First-principles data

GGA-PBEsol run on FeNiTe2 [P-3m1], -3.6% biaxial strain in the (11-20) plane, other dimensions held finished: computed bandgap = 0.0 eV
rev-vdW-DF2 run on Pb2BiVO6 [No. 123], at 3 GPa (remark: not the ground state) finished: magnetic moment per atom = 0.1 μB per atom
DFT-LDA run on GST-225 [No. 8] finished: E_form = -0.1 eV atom⁻¹ [expt.: Ge2Sb2Te5 (layered tetradymite-like, P-3m1): formation enthalpy -96.16 kJ/mol (298 K, silver-saturated, extrapolated from 455-505 K, EMF of galvanic cells)]
GGA-PBEsol run on SrTiNi2Zn [No. 38], -2% biaxial strain in the (001) plane finished: mean atomic volume = 17 Å³ per atom
GGA-PBEsol run on W2S3Se, two-dimensional structure, +1% uniaxial strain along a shortest lattice vector finished: in-plane transverse strain = -0.201 %
GGA-PBE run on Mg3CdZn4O8 [Pm], +1.5% biaxial strain in the (001) plane finished: maximum first-shell Mg–neighbour separation r_max = 2.039 Å, (001) out-of-plane strain = -1.606 %
r²SCAN run on fluorite-type CoSi2 [Fm-3m] (remark: without LO-TO splitting) finished: top zone-centre optical mode = 348 cm-1
GGA-PBEsol run on Ta2Al3C4 [No. 194], +1% uniaxial strain along [1-100] finished: mean atomic volume = 11 Å³ per atom